Task: estimate the r²SCAN on r²SCAN+rVV10 geometries result for a surface Mo atom (bonded to 10 Mo, and to Br and Ti of the adsorbate; 0.1 Å above the adsorbate-free surface's top heavy atom; one of 2 alike) beside intact adsorbed TiBr4 on clean Mo(110) (adsorbate coverage of 0.89 per nm²) (remark: partly dissociated, with a bond stretched by over 18%; at best metastable, as a reacted form is lower).
Answer: Bader charge of Mo (ground state) 0.14 e and Bader charge of Mo (with the core hole, counting its charge) -0.30 e